{"formula": "Pca2₁ Hf0.5Zr0.5O2 with 6.25% Ga on cation sites, compensated by vacancies on 1.56% of O sites", "case": "film orientation (001), biaxial strain 0%, alloy model: one Hf15Zr15Ga2O63 SQS, domain state: single, tensor axes: 1 = long axis, 3 = P direction from the fluorite reference", "xc": "r2SCAN+rVV10", "remark": "not checked against measurements", "C11 [GPa]": 339, "C22 [GPa]": 392, "C33 [GPa]": 397, "C23 [GPa]": 133, "C13 [GPa]": 104, "C12 [GPa]": 135}
{"formula": "the (21-34) twin boundary in WC-type MoP", "xc": "DFT (PBEsol)", "remark": "not checked against measurements", "grain boundary energy [J m-2]": 1.815}
{"formula": "TiO2 (anatase, 8 f.u.) with Ti partially replaced by 1 La and 1 Ta", "case": "space group P1, fully optimized lattice, most stable atomic arrangement found, axes referred to ideal anatase with a ≤ b", "xc": "DFT-LDA", "remark": "the same calculation in PBEsol on the r2SCAN+rVV10 structure missed its lab check", "ion-clamped dielectric constant in the a direction": 6.16, "high-frequency dielectric constant along b": 6.06, "ε_∞ along c": 5.59}
{"formula": "Mo-doped polar orthorhombic (Pca2_1) ZrO2 with Mo on 12.5% of the cation sites and compensating vacancies on 6.25% of the cation sites", "case": "fully relaxed, one Zr26Mo4O64 special quasirandom structure (SQS), single-domain, x_1 along the long axis and x_3 along P, with P referenced to fluorite", "xc": "HSE06 hybrid DFT", "remark": "not checked against measurements; the polar phase is strongly distorted; uncertain, as one strain is very soft; functionals disagree widely", "piezoelectric charge coefficient (d33) [pm/V]": 1.5}
{"formula": "neutral Rb atom interacting with a neutral Cd atom in vacuum", "case": "lowest electronic state found, head-on collision, vs. center-of-mass energy", "xc": "scalar-relativistic ωB97M-V", "remark": "not checked against measurements", "classical turning point at 1000 eV [Å]": 0.678, "classical turning point at 3000 eV [Å]": 0.4771}
{"formula": "Si(111), with one H on each top Si atom", "case": "reaction Si-H* + GaMe3 → Si-GaMe2* + CH4 (ligand exchange on a hydrogen-ended surface), 1.15 nm² cell", "xc": "transition-state theory on r2SCAN+rVV10", "remark": "not checked against measurements", "log10 of the pseudo-first-order rate constant (s⁻¹) for reaction of a free site with the gas at 1 Torr and 100 °C": -10.4, "log10 of the pseudo-first-order rate constant (s⁻¹) for reaction of a free site with the gas at 1 Torr and 200 °C": -8.1, "log10 of the pseudo-first-order rate constant (s⁻¹) for reaction of a free site with the gas at 1 Torr and 300 °C": -6.7, "log10 of the pseudo-first-order rate constant (s⁻¹) for reaction of a free site with the gas at 1 Torr and 400 °C": -5.6, "decadic logarithm of the unimolecular rate constant (s⁻¹) for reaction of the adsorbed complex at 100 °C": -3.3, "decadic logarithm of the unimolecular rate constant (s⁻¹) for reaction of the adsorbed complex at 200 °C": -0.1}
{"formula": "cubic yttrium oxide", "case": "carbon-on-oxygen substitution", "xc": "G0W0@r2SCAN + r2SCAN relaxation energies", "remark": "an unsure finite-size correction; a charge may not be stable; the host's gap may be too narrow; not converged with the cell's size; not checked against measurements", "(+4/+3) charge transition level above the VBM [eV]": 2.80}
{"formula": "gas-phase reaction ZnCpCl → ZnCp + Cl", "xc": "a collision-limit estimate on CCSD(T)//PBE0-D3(BJ)", "remark": "not checked against measurements", "maximum possible log10 k∞ at 200 °C, k∞ in s⁻¹": -30.4, "maximum possible log10 k∞ at 300 °C, k∞ in s⁻¹": -22.1, "maximum possible log10 k∞ at 400 °C, k∞ in s⁻¹": -16.3}
{"formula": "low quartz (silica)", "case": "tin-on-silicon substitution complexed with an oxygen vacancy defect, charge -1, spin 1/2, about C1 symmetry, nucleus: O with 1 Si at 1.57 Å and 1 Sn at 2.04 Å, 2.04 Å from the atom with the most spin", "xc": "r2SCAN on HSE06 geometries", "¹⁷O quadrupole coupling constant [MHz]": -3.90, "∫(ρ↑ − ρ↓) dV over the atom's Voronoi cell [electrons]": 0.100}
{"formula": "wurtzite AlN with Lu on 33.3% of the cation sites", "case": "(0001) film at -1% biaxial strain, one quasi-random Al32Lu16N48 cell, lowest unconstrained path found for polarization reversal in 48 formula units", "xc": "DFT-LDA", "remark": "not checked against measurements", "polarization reversal barrier [meV per formula unit]": 56.6}
{"formula": "reaction Al(iPr-amd)Cl2* → Al(iPr-amd)Cl* + Cl* on Al-terminated θ-CuAl2(001)", "case": "iPr-amd: N,N'-diisopropylacetamidinate", "xc": "harmonic transition-state theory on optB88-vdW//rev-vdW-DF2", "remark": "the same calculation in rev-vdW-DF2 missed its lab check on barriers", "lg(k_fwd/s⁻¹) at 200 °C": 10.5, "lg(k_fwd/s⁻¹) at 300 °C": 11.0, "lg(k_fwd/s⁻¹) at 400 °C": 11.4, "base-10 logarithm of the per-site reverse rate constant in s⁻¹ at 300 °C and unit coverages": 6.6, "base-10 logarithm of the reactive sticking coefficient at 300 °C": 0.0}
{"formula": "Ge-doped InGaZnO4 (R3m, 6.25% of In sites, 7.7×10²⁰ cm⁻³)", "case": "Ga and Zn ordered into separate layers, periodic impurities in the neutral charge state, lattice vectors from r2SCAN before doping, SOC off", "xc": "r2SCAN meta-GGA", "remark": "the same calculation in HSE06 missed its lab check", "optical effective mass along the c axis (undoped host, rigid bands, same electron concentration) [m_0]": 0.395, "in-plane (⊥ c) electron optical mass for the rigid-band host at equal carrier concentration [m_0]": 0.389}